The (100) surface of Ba8HfTi7O24 (I4mm) (ending in Ba8O8 over HfTi7O16, from the bulk band edges) was studied in r²SCAN, where its electron affinity equals 0.80 eV.

Within r²SCAN+rVV10 with HSE06 band edges, a zirconium substitutional on yttrium in AgBaSe$_3$Y (Cmcm, #63) (remark: further charges may be stable) is found to have a unpaired electrons (charge +1) of 0.00 and a unpaired electrons (charge 0) of 1.

A random alloy of Cd0.107Mg0.893SiAs2 (I-42d) was studied in HSE, where its calculated band gap equals 1.80 eV.

Within r²SCAN+U, an ilmenite-type MnNiO$_3$(10$\bar{1}$4) slab (R$\bar{3}$, #148) (top layer O, then 2 O, from the bulk band edges) is found to have an electron affinity of 5.11 eV.

Within r²SCAN, the (001) surface of Sr2CuO2(CO3) (I4/m) (ending in half a plane of O over half a plane of O4C4, half a plane of O and Sr, from the bulk band edges) is found to have an electron affinity of 5.43 eV.

a cubic O$_3$SnSr(210) slab (Pm$\bar{3}$m, #221) (top layer a half layer of SrO, then SnO$_2$, from the bulk band edges) was studied in r²SCAN, where its electron affinity equals 2.89 eV.

Ce on Lu's site in Lu2O3 (Ia-3) (site 8a at 0 0 0, in the growth that favours it most) was studied in r²SCAN with HSE06 band edges, where its formation energy with Fermi level in mid gap equals -0.34 eV.

As on O's site in monoclinic ZrO2 (P21/c) (site 4e at 0.43 0.17 0.66) was studied in r²SCAN with HSE06 band edges (remark: further charges may be stable), where its transition level above valence band (+3/+1) equals 2.68 eV, its transition level below conduction band (+3/+1) equals 2.53 eV, its transition level above valence band (+1/-1) equals 3.42 eV and its transition level below conduction band (+1/-1) equals 1.79 eV.

Silver on the cadmium site in AgCdCuSe$_4$Si (I$\bar{4}$, #82) (under the most favorable growth conditions for the defect) was studied in r²SCAN with HSE06 band edges, where its formation energy with Fermi level in mid gap equals 0.18 eV.

Within r²SCAN, a dilute Rh solute in CaPdIn2 (Cmcm) (remark: it replaces Pd; with a chemical potential of -1.08 eV for the replaced atom) is found to have a heat of solution from its element of -0.78 eV.

A tellurium substitutional on arsenic adjacent to an indium substitutional on gallium in zinc-blende AsGa was studied in r²SCAN, where its binding energy (positive if they attract) (In_Ga(0) + Te_As(+1) → In_Ga–Te_As(+1)) equals -0.01 eV.

Within r²SCAN, a La$_2$Li$_2$O$_{10}$Ti$_3$(103) slab (I4/mmm, #139) (top layer a half layer of TiO, then O, from the bulk band edges) is found to have an ionization potential of 6.11 eV.

CdI2-type NiO$_2$ was studied in r²SCAN+rVV10 with HSE06 band edges, where its p type limit above valence band equals 1.27 eV and its n type limit below conduction band equals -0.80 eV.

P on Si's site next to a vacancy of Hf in HfSiO4 (I41/amd) was studied in r²SCAN (remark: P_Si–v_Hf can rearrange into a lower defect; v_Hf(-4) may not be converged), where its binding energy (positive if they attract) (P_Si(+1) + v_Hf(-4) → P_Si–v_Hf(-3)) equals 1.68 eV.

Within r²SCAN+rVV10 with HSE06 band edges, an yttrium substitutional on lanthanum in rock-salt LaP (under the most favorable growth conditions for the defect) is found to have a formation energy with Fermi level in mid gap of 0.21 eV.

The (001) surface of γ-TeO2 (P212121) (ending in O over Te, from the bulk band edges) was studied in HSE, where its ionization potential equals 7.79 eV.

Within HSE, a chlorine substitutional on oxygen in Cs$_3$IO$_5$ (Cmcm, #63) (Wyckoff position 8g (0.19, 0.75, 0.25)) is found to have a transition level above valence band (+1/0) of 1.53 eV, a transition level below conduction band (+1/0) of 2.44 eV, a transition level above valence band (0/-1) of 2.38 eV and a transition level below conduction band (0/-1) of 1.60 eV.

Within HSE, the (100) surface of SnSO4 (Pnma) (ending in O (out of SO) over S (out of SO) and 2 O, from the bulk band edges) is found to have an electron affinity of 3.48 eV.

The (10-11) surface of ZnNi4O8 (R-3m) (ending in O over O and ZnNi2) was studied in r²SCAN, where its work function equals 6.71 eV.

The (10-11) surface of Ba2LaFe3O9 (P-3m1) (ending in half a plane of FeO2 over LaO, FeO2 and BaO, from the bulk band edges) was studied in HSE, where its electron affinity equals 4.11 eV.

Cd on Ga's site next to Sc on Ga's site in wurtzite GaN (P63mc) was studied in r²SCAN, where its lowest energy found relative to the nearest pair (charge -1, 4.5 Å apart) equals 0.04 eV.

Within r²SCAN with HSE06 band edges, Ni on Si's site in 15R-SiC (R3m) (site 3a at 0 0 0) is found to have a transition level above valence band (-1/-2) of 2.66 eV and a transition level below conduction band (-1/-2) of 0.19 eV.

An oxygen vacancy defect in Aurivillius-phase Bi$_2$O$_9$W$_2$ (Pbcn, #60) (Wyckoff position 8d at (0.25, 0.01, 0.41)) was studied in DD-RSH-CAM (remark: further charges may be stable), where its transition level above valence band (+2/0) equals 3.23 eV and its transition level below conduction band (+2/0) equals 0.95 eV.

a Ba$_3$S$_4$Sr(111) slab (P4/mmm, #123) (top layer BaS, then SrS, from the bulk band edges) was studied in r²SCAN+rVV10, where its ionization potential equals 4.64 eV.